Calculated properties

Calculations on Cd2Hg3S8Zn3 in P3m1, no. 156 with PBE yield a formation enthalpy of -0.47 eV per atom.